Computed values

crystal & system & functional & remark & core-level C 1s binding-energy shift (relative to C bonded to 2 H and 2 C in gaseous Si(nPr)(OMe)3) [eV] \\
\hline
amorphous SiO$_2$ bearing 4.1 OH groups per square nanometer & C atom (in C4H11O2Si; bonded to 2 H and 2 C) of the adsorbed product of the step O-Si(nPr)(OMe)2* + H2O → O-Si(nPr)(OH)(OMe)* + MeOH (earlier: Si(nPr)(OMe)3 binds at O-H and loses OMe as MeOH), adsorption density 0.69 nm⁻² & PBEsol ΔSCF on r2SCAN+rVV10 geometries & not checked against measurements; one small patch, and a learned potential made the glass; the surface is metastable, as it has a lower form; the product may have lower forms & -0.59 \\